Crystal & Space group & Case & Theory & Remark & Electron affinity [eV] & experiment \\
\hline
rhombohedral ZnGa₄As₄S(011̄20) slab & No. 160 & outermost layer ZnGa₄As₄S, subsurface ZnGa₄As₄S, from the bulk band edges & DFT-r2SCAN & - & 4.14 & - \\
monoclinic CuGaSeS(010) slab & No. 9 & outermost layer Cu, subsurface GaSeS, from the bulk band edges & DFT-r2SCAN & - & 4.29 & - \\
orthorhombic LiZn(CO₃)(OH) & No. 31 & (100) surface, outermost layer LiZn(CO3)(OH), subsurface LiZn(CO3)(OH), from the bulk band edges & DFT-r2SCAN & - & 2.29 & - \\
BaSrTi2O6 & P4/mmm & (101) surface, ending in half a plane of BaO over TiO2, from the bulk band edges & DFT-r2SCAN & - & 3.45 & - \\
triclinic Ho₂Zn(SO₄)₂(TeO₃)₂(011) slab & No. 2 & outermost layer O, subsurface half a layer of S₂O₂, O, O and Ho, from the bulk band edges & DFT-HSE06 & 4f levels left out & 4.71 & - \\
tetragonal Ag₃Ga₂AlSe₆(105) slab & No. 82 & outermost layer Ag, subsurface Se, Ag, GaSe, Se, GaSe, Ag, Se, Ag and AlSe, from the bulk band edges & DFT-r2SCAN & - & 4.55 & - \\
α-yttrium pyrosilicate(010) slab & No. 2 & outermost layer O (out of 3 O), subsurface O, 2 O (out of 3 O) and Si, from the bulk band edges & DFT-HSE06 & - & 1.85 & - \\
monoclinic Cs₃AlP₂(100) slab & No. 14 & outermost layer Cs, subsurface Cs and P, from the bulk band edges & r2SCAN+rVV10 & - & 0.71 & - \\
triclinic C₁₆H₂₆Cu₂N₄O₁₂(001) slab & No. 2 & outermost layer H, subsurface H, H, C, O, HO (out of H₂O) and C₂H, from the bulk band edges & r2SCAN+rVV10 & - & 4.20 & - \\
tetragonal ordered Mg₀.₅Zn₀.₅S(100) slab & No. 115 & outermost layer ZnS, subsurface MgS, from the bulk band edges & DFT-r2SCAN & - & 3.65 & - \\
melilite-type Ca₂CoSi₂O₇(110) slab & - & outermost layer SiO, subsurface 2 O, from the bulk band edges & DFT-HSE06 & - & 1.29 & - \\
AgBS2 & C2/c & (11-1) surface, ending in S over B, from the bulk band edges & DFT-HSE06 & - & 3.63 & - \\
monoclinic NH₄Sn(SO₄)F(010) slab & No. 14 & outermost layer H, subsurface N, from the bulk band edges & r2SCAN+rVV10 & - & 1.12 & - \\
orthorhombic SrAl₂SiO₃N₂(001) slab & No. 19 & outermost layer O, subsurface SrAlO, from the bulk band edges & DFT-r2SCAN & - & 0.78 & - \\
trigonal InSiSe₃(101̄2) slab & No. 162 & outermost layer Se, subsurface Se, InSi, Se and Se, from the bulk band edges & DFT-HSE06 & - & 4.67 & - \\
orthorhombic In₂VO₅(100) slab & No. 33 & outermost layer O, subsurface In, O, O and InV, from the bulk band edges & r2SCAN+U & - & 4.68 & - \\
triclinic C₁₂H₁₂F₄O₈Zn(011̄) slab & No. 2 & outermost layer half a layer of H, subsurface H, from the bulk band edges & DFT-HSE06 & - & 2.29 & - \\
triclinic Pr₂SiO₄(CN₂) & No. 2 & (010) surface, outermost layer N, subsurface O, from the bulk band edges & DFT-HSE06 & 4f levels left out & 1.42 & - \\
triclinic ordered Ba₀.₅Ca₀.₅O₂(11̄0) slab & No. 2 & outermost layer O, subsurface BaCaO₂, from the bulk band edges & DFT-HSE06 & - & 0.05 & - \\
hexagonal SiC (silicon carbide) & No. 186 & (101̄2) surface, outermost layer C (out of Si₂C), subsurface Si, C (out of SiC), Si, C (out of SiC₂), C (out of SiC), half a layer of Si, Si, SiC, Si, 2 C, C (out of SiC), Si₂C, Si, Si, C, 2 C, SiC, 2 Si, Si and C, from the bulk band edges & DFT-HSE06 & - & 3.63 & SiC (4H, P63mc): electron affinity 3.4 eV \\
orthorhombic Cu₂ZnSnSe₂S₂(010) slab & No. 42 & outermost layer ZnSnS₂, subsurface Se, from the bulk band edges & DFT-HSE06 & - & 4.66 & - \\
orthorhombic calcium manganate(001) slab & - & outermost layer 2 O, subsurface O, from the bulk band edges & DFT-HSE06 & - & 4.79 & - \\
orthorhombic Gd₂OSe₂(101) slab & No. 62 & outermost layer Se (out of GdSe₂), subsurface GdSe (out of GdSe₂) and GdSe, from the bulk band edges & DFT-r2SCAN & - & 4.08 & - \\
double perovskite Ca₂CoWO₆(001) slab & - & outermost layer half a layer of Ca₂O₂, subsurface 2 O, from the bulk band edges & DFT-HSE06 & - & 0.78 & - \\